Calculated properties

ordered GaSe0.625S0.375 [Cm, #8], nanosheet, 2-layer-thick film | HSE06@PBE (remark: doubtful) | ionization energy 6.1 eV
Ge2BiSb3Te8 [Pm, #6], nanosheet, 1-layer | rev-vdW-DF2 (remark: doubtful) | ionization energy 5.3 eV
NaCl-type CsF, (110) surface plane, thickness t = 4.3 Å | HSE06 | ionization energy 6.6 eV
1T-SnSe2, nanosheet, 5-layer-thick film | PBE+D3(BJ) | ionization energy 5.8 eV
ScN, (001) slab, ~9 Å thick | TPSS | ionization energy 3.4 eV
wurtzite BP, (11-20) surface plane, thickness t = 6.3 Å | RPBE | ionization energy 5.6 eV
ordered Al0.5Ga0.5N [P-4m2, #115], (100) surface plane, thickness t = 11.0 Å | r²SCAN+D3(BJ) | ionization energy 5.8 eV
Sc2TiSiO7 [Cm], (010) surface, 8.7 Å film | PBE | ionization energy 6.4 eV
Al2NP [P3m1, #156], (11-20) surface plane, thickness t = 5.2 Å | PBE+D3 | ionization energy 5.4 eV
stranskiite (CuZn2As2O8), (001) surface plane, thickness t = 18.8 Å | r2SCAN | ionization energy 7.6 eV
ordered In0.6Al0.4As0.2Sb0.8 [R3m, #160], (11-20) surface plane, thickness t = 6.7 Å | PBEsol | ionization energy 4.8 eV
ordered AlP0.2As0.6Sb0.2 [Imm2, #44], (010) surface plane, thickness t = 4.1 Å | PBE | ionization energy 5.0 eV
α-CdSO4, (100) surface plane, thickness t = 13.0 Å | LDA | ionization energy 7.9 eV
ordered Sc0.5In0.5N [C2/m, #12], (010) surface plane, thickness t = 8.0 Å | HSEsol | ionization energy 4.7 eV
antifluorite Li2Te, (110) surface plane, thickness t = 11.5 Å | vdW-DF-cx | ionization energy 5.1 eV
monoclinic KO3Cl [P21/m], (010) surface, 8.4 Å film | PBEsol | ionization energy 6.6 eV
Al3PAs2 [I-4m2, #119], (100) surface plane, thickness t = 7.9 Å | PBE+D3 | ionization energy 5.4 eV
trirutile MgBi2O6, (100) surface plane, thickness t = 7.3 Å | r2SCAN | ionization energy 8.2 eV
InGaZnO4 [R3m, #160], (11-20) surface plane, thickness t = 5.0 Å | revPBE+D3(BJ) | ionization energy 5.7 eV
ordered W0.5Mo0.5O3 [Pm, #6], nanosheet, 1-layer | HSE06@PBE (remark: doubtful) | ionization energy 9.8 eV
orthorhombic CaCl2 [Pnnm, #58], (010) surface plane, thickness t = 13.0 Å | HSE06@PBE | ionization energy 8.8 eV
InAl2PAs2 [Cm, #8], (010) surface plane, thickness t = 4.1 Å | HSE06@PBE | ionization energy 6.0 eV
InNbO4 [P2/c], (001) surface, 5.2 Å film | PBE0@PBE | ionization energy 8.6 eV
hexagonal La2O3 [P-3m1, #164], (10-11) surface plane, thickness t = 8.9 Å | HSE06@PBE | ionization energy 3.4 eV